rhombohedral Sc2MoAs2S2 [R3m] was studied in DFT-r2SCAN, where its shear modulus equals 20 GPa and its Young's modulus equals 51 GPa. Within r2SCAN+rVV10, trigonal Rb3Er2Cl9 [P-3m1] is found to have a shear modulus of 11 GPa and a Young's modulus of 27 GPa. trigonal MgH2 [P-3m1] was studied in r2SCAN+rVV10, where its shear modulus equals 19 GPa and its Young's modulus equals 46 GPa. Within r2SCAN+rVV10, monoclinic CsTeO2F [Cm] is found to have a shear modulus of 13 GPa and a Young's modulus of 34 GPa. triclinic Ca4CoHf5Ti5SbO28 [P1] was studied in r2SCAN+rVV10, where its shear modulus equals 98 GPa and its Young's modulus equals 249 GPa. Within r2SCAN+U, triclinic Fe4WO9 [P-1] is found to have a shear modulus of 90 GPa and a Young's modulus of 232 GPa. Within r2SCAN+rVV10, cubic InBi3 [Im-3m] is found to have a shear modulus of 20 GPa and a Young's modulus of 52 GPa. Within DFT (LDA), monoclinic Mo4C3 [C2/m] is found to have a shear modulus of 195 GPa and a Young's modulus of 494 GPa. orthorhombic RbNaMgBr3Cl [Pmc2_1] was studied in DFT-r2SCAN, where its shear modulus equals 13 GPa and its Young's modulus equals 32 GPa. Within DFT-r2SCAN, trigonal Mg2HgTe3 [P3_1] is found to have a shear modulus of 14 GPa and a Young's modulus of 36 GPa. Within DFT-r2SCAN, tetragonal Co5Si9P [I-4] is found to have a shear modulus of 78 GPa and a Young's modulus of 206 GPa. Al2CTe [I-42d] was studied in DFT-r2SCAN, where its shear modulus equals 60 GPa and its Young's modulus equals 148 GPa. Rb2NaSbSe2S2 [Fmm2] was studied in r2SCAN+rVV10, where its shear modulus equals 9 GPa and its Young's modulus equals 23 GPa. Within DFT-r2SCAN, orthorhombic Sc3Fe [Cmcm] is found to have a shear modulus of 35 GPa and a Young's modulus of 89 GPa. tetragonal TiGa3 [I4/mmm] was studied in DFT-r2SCAN, where its shear modulus equals 67 GPa and its Young's modulus equals 167 GPa. rhombohedral LuCuZnTe3 [R3m] was studied in r2SCAN+rVV10, where its shear modulus equals 26 GPa and its Young's modulus equals 67 GPa. cubic Ta3V2WC [Fd-3m] was studied in DFT-PBEsol, where its shear modulus equals 116 GPa and its Young's modulus equals 301 GPa. rhombohedral SrHf(BO3)2 [R-3] was studied in DFT-r2SCAN, where its shear modulus equals 51 GPa and its Young's modulus equals 132 GPa. cubic Ta3Be2AlC [Fd-3m] was studied in DFT-r2SCAN, where its shear modulus equals 152 GPa and its Young's modulus equals 365 GPa. rhombohedral LiGeS2 [R-3m] was studied in DFT-r2SCAN, where its shear modulus equals 39 GPa and its Young's modulus equals 96 GPa. Within DFT-r2SCAN, cubic Mg4Se3S [P-43m] is found to have a shear modulus of 18 GPa and a Young's modulus of 50 GPa. tetragonal Cd2PI [I-42d] was studied in DFT-r2SCAN, where its shear modulus equals 12 GPa and its Young's modulus equals 31 GPa. Within DFT-r2SCAN, hexagonal BiZr3Te2 [P-62m] is found to have a shear modulus of 62 GPa and a Young's modulus of 153 GPa. Within r2SCAN+rVV10, MgGe2B12 [Imma] is found to have a shear modulus of 118 GPa and a Young's modulus of 286 GPa.